Calculated properties

monoclinic PbCl₄ [C2/c, #15]
functional: r2SCAN+rVV10
bulk modulus: 10 GPa

SrLaRhO4 [I4mm]
functional: DFT-r2SCAN
bulk modulus: 157 GPa

orthorhombic Nb₃C₂ [Fddd, #70]
functional: DFT-r2SCAN
bulk modulus: 236 GPa

monoclinic Ni₃IrGe₄ [Pm, #6]
functional: DFT-r2SCAN
bulk modulus: 160 GPa

trigonal ordered Hf₀.₅Ti₁.₅BiAs [P3m1, #156]
functional: DFT-r2SCAN
bulk modulus: 106 GPa

rhombohedral Pd₂CuIn₄ [R3̄m, #166]
functional: DFT-r2SCAN
bulk modulus: 85 GPa

tetragonal Sr₂IrC [I4̄2d, #122]
functional: DFT-r2SCAN
bulk modulus: 51 GPa

cubic V₆CoRu [Pm3̄, #200]
functional: DFT-r2SCAN
bulk modulus: 233 GPa

Sr2BiRuO6 [P21/c]
functional: DFT-r2SCAN
bulk modulus: 138 GPa

triclinic C₆H₁₂Cl₄N₂O₂Sn [P1̄, #2]
functional: r2SCAN+rVV10
bulk modulus: 12 GPa

hexagonal SrPd₂Pt₃ [P6/mmm, #191]
functional: DFT-r2SCAN
bulk modulus: 158 GPa

monoclinic Co₂TeO₃ [C2/c, #15]
functional: r2SCAN+U
bulk modulus: 50 GPa

hexagonal AgCoO₂ [P6₃/mmc, #194]
functional: r2SCAN+U
bulk modulus: 188 GPa

tetragonal Ru₄Ga₃Sn [P4/mmm, #123]
functional: DFT-r2SCAN
bulk modulus: 216 GPa

half-Heusler LuNiBi [F-43m]
functional: DFT-r2SCAN
bulk modulus: 93 GPa

L12 ZrAl₃
functional: DFT-r2SCAN
bulk modulus: 111 GPa